First-principles data

Calculations on Al1 Hf1 (Cmcm, No. 63) (Hf excess of 0.2 at.%) with PBEsol + dilute-defect thermodynamics (remark: the same calculation in r2SCAN missed its lab check on diffusion in compounds; a lower path may exist) yield an apparent activation energy of b-axis diffusion at 300 °C, Al vacancy mechanism, formation plus migration of 6.85 eV, an apparent activation energy of b-axis diffusion at 300 °C, Hf vacancy mechanism, formation plus migration of 5.43 eV, a total effective activation energy Q_b for diffusion parallel to the b axis by the Al antisite/vacancy defect pair at 300 °C, sum of formation and migration terms of 7.56 eV, a total effective activation energy Q_b for diffusion parallel to the b axis by the Hf antisite/vacancy defect pair at 300 °C, sum of formation and migration terms of 3.50 eV, an effective E_a of diffusion by the divacancy mechanism at 300 °C, b direction, sum of formation and migration energies of 6.80 eV and an E_a^eff (Hf_i, b axis, 300 °C), formation + migration of 4.87 eV.